Simulation summary

When tricarbonyl(trimethylenemethane)ruthenium adsorbed on (101) surface of α-cristobalite SiO2 with 4.9 single Si-OH groups per nm² (supercell area of 1.63 nm²) is calculated with ωB97M-V//r²SCAN+rVV10 (remark: not checked against measurements), the E_ads of the molecule (negative = bound) is -0.59 eV.
We ran r²SCAN+rVV10 on Mo(CO)6 adsorbed on a full inhibitor layer of N,N-dimethylaniline (bound by PhNMe2 → C8H10N* + ½ H2; 2.2 per nm²), less one molecule per cell, on clean (100) surface of TiN (supercell area of 1.78 nm²) (remark: not checked against measurements; its electronic state is in doubt) and found that its E_ads of the molecule (negative = bound) is -1.69 eV.
We ran rev-vdW-DF2//r²SCAN+rVV10 on HfCl4 adsorbed on a full inhibitor layer of acetone (bound by acetone → C3H5O* + ½ H2; 4.7 per nm²), less one molecule per cell, on clean W(110) (supercell area of 1.48 nm²) (remark: not checked against measurements) and found that its E_ads of the molecule (negative = bound) is -0.58 eV.
We ran ωB97M-V//r²SCAN+rVV10 on HfCl4 adsorbed on a full inhibitor layer of pivalic acid (bound by tBuCOOH + OH* → C5H9O2* + H2O; 3.3 per nm²) on a-HfO2 with a surface OH coverage of 6.7 per nm² (supercell area of 1.19 nm²) (remark: not checked against measurements; it binds more strongly between the inhibitors; one patch of a glass that a learned potential made) and found that its E_ads of the molecule (negative = bound) is -0.54 eV.